LDA gives dhcp cobalt metal (10-10) (film 8.6 angstroms in thickness) (remark: doubtful: it includes the strain energy of another functional's geometry) a surface energy of 2.88 J/m2. Experiment gives Co (Fm-3m) a mean surface energy of 2.282 J/m² (high temperature, near melting point).

PBEsol predicts that VMoC (100) in I-4m2 (film 8.3 angstroms in thickness) has a nearest-neighbor distance averaged over all atoms of 2.005 Å, a slab thickness d between the centres of the outermost atoms of 6.517 Å and a closest atom–atom distance of 1.943 Å.

PBEsol+D3(BJ) gives a neutral antimony vacancy defect (Vac_Sb) in trilithium antimonide (Li3Sb) in Fm-3m (Sb-rich limit, 32-atom supercell) (remark: doubtful: it includes the strain energy of another functional's geometry) an energy of formation of 3.94 eV.

PBE+D3(BJ) gives a 2D sheet of CdI2-type magnesium diiodide (1-layer) a conduction band minimum below the vacuum level of 2.71 eV.